First-principles data

With HSE06, we obtain for the carbon interstitial (C_i) in the vicinity of the SiO2–4H-SiC(11-20) interface (6.4 Å into the 4H-SiC from interface 1, bonded to 1 C + 2 Si at charge +2, bonded to 1 C + 3 Si at charge -2) (remark: one site in one model; shallow levels aren't counted) a stable charge with the Fermi level at the VBM of 4H-SiC of 2 e and a stable charge with the Fermi level at the CBM of 4H-SiC of -2 e.